Computed values

Compound; Symmetry; System; Theory; Largest spin moment on one atom [μB]; Energy relative to the unstrained cell [meV/atom]; Mean in-plane stress, positive in tension [GPa]
MnBiS2Cl; C2/m, no. 12; +2% isotropic strain within the (001) plane; GGA-PBEsol; 4.259; 4.289; 1.717